Formula, Symmetry, Functional, Remark, Bulk elastic modulus [GPa]
orthorhombic In5Hf3, Cmmm, PBEsol, -, 97
rhombohedral CuNiBa2, R3m, PBEsol, -, 19
triclinic CuSc2LuO6, P-1, MACE-MPA-0+D3(BJ) (machine-learned potential), -, 170
BaIn2Po4, I422, PBEsol, -, 23
trigonal Au6GeBi2, P-3m1, PET-OMat-S (machine-learned potential), doubtful: it relaxed to a cell whose proportions differ from the given one's by over 8%, 97
monoclinic Ni5Ir, Cm, PBEsol, -, 248
orthorhombic Al3NiPt2Ti2Hf, Amm2, PET-OMat-S (machine-learned potential), -, 147
orthorhombic Pt10Mo5Ta, Immm, EAM (force field), -, 191
tetragonal Co3Fe2Mn2, I4/mmm, PBEsol, -, 226
BaNiSn, P213, PET-OMat-S (machine-learned potential), -, 43
cubic SnOsNbLi, F-43m, PBEsol, -, 180
WPd2Pt6, Immm, EAM (force field), -, 252
monoclinic VZn2O4, C2/m, PBEsol, -, 97
rhombohedral Ni2Co2Ru3, R-3m, MACE-MPA-0 (machine-learned potential), -, 245
rhombohedral RuFe2B3, R32, PET-OMat-S (machine-learned potential), -, 293
monoclinic K5CsH4F2, C2/m, PET-MAD-S 1.6 (machine-learned potential), -, 19
rhombohedral Cu2Co3, R-3m, MEAM (force field), -, 195
orthorhombic Pt12V3Ta, Fmm2, PET-OMAD-S (machine-learned potential), -, 267
monoclinic SnSi8C, Cm, GFN1-xTB (tight binding), -, 93
PdAsO4, I41md, SevenNet-0 (machine-learned potential), -, 158
HfTi2Co2Li3, Ama2, MACE-MPA-0 (machine-learned potential), -, 67
orthorhombic InCu2Pd3, Cmmm, PBEsol, -, 169
La8Pd2Se2SO3, C2/m, MACE-MPA-0 (machine-learned potential), -, 71
tetragonal InPd7Sb2, I4/mmm, PET-MAD-S 1.6 (machine-learned potential), -, 126